First-principles data

Crystal & Symmetry & System & Functional & Remark & Result \\
\hline
rhombohedral ordered Ga₀.₅Al₀.₅P₀.₅Sb₀.₅ & R3m & +2% biaxial strain parallel to (0001) & PBE & without LO-TO splitting & highest Γ-point phonon frequency 337 cm⁻¹ \\
hexagonal AlB₂N₂P & P-6m2 & under 1 GPa & PBE0 & - & theoretical lowest direct bandgap 0.906 eV \\
alpha-LiFeO2-type lithium indate & - & +2.4% biaxial strain parallel to (100) & HSE06@PBE & - & theoretical lowest direct bandgap 3.901 eV \\
rhombohedral Li-Y-Pd-Cd compound LiY₃Pd₂Cd₂ & R-3m & - & PBE & - & E_f -0.30 eV/atom \\
monoclinic hafnium tantalum carbide HfTaC₂ & P2/m & under uniaxial strain of +3.6% in the [100] direction, other dimensions fixed & r2SCAN & - & near-Fermi-level density of states (DOS, window half-width ≈ 0.4 eV) 0.252 states/eV per atom \\
monoclinic Mo-Ag compound MoAg & P2₁/m & - & PET-OMat-S (machine-learned potential) & without LO-TO splitting & highest Γ-point phonon frequency 219 cm⁻¹ \\
cubic Pt-Mn compound PtMn₃ & Pm-3m & - & PBE & not the ground state & net magnetization 0.57 μ_B/atom \\
tetragonal ordered PbS₀.₂Se₀.₂Te₀.₆ & I4mm & - & HSE06 & - & theoretical lowest direct bandgap 0.910 eV \\
In5AlP6 & Immm & - & PBE & - & mass per unit volume 5.196 g/cc; mean nearest-neighbour distance 2.658 Å; lattice parameter a 4.587 Å; length of lattice vector b 7.341 Å; c-axis lattice parameter 14.94 Å; mean first-shell distance at the P site 3.058 Å \\
rhombohedral Fe-Co-Pd compound FeCo₂Pd₄ & R-3m & - & PET-OMat-S (machine-learned potential) & - & softest optical mode frequency at q = 0 (negative if unstable) 47.16 cm⁻¹ \\
monoclinic Co-Ag compound CoAg & P2/m & cell parameters taken from CoCu & PBEsol & - & mean nearest-neighbour distance 2.435 Å; average distance from the Ag site to its 12 nearest neighbors 2.496 Å \\
InAlN2 & P3m1 & +1.5% uniaxial strain along [0001] & MACE-MPA-0 (machine-learned potential) & without LO-TO splitting & highest Γ-point phonon frequency 690 cm⁻¹ \\